YSc4In2N7 in Cm, no. 8 / PBEsol / average distance from In to its 6 nearest neighbors 2.330 Å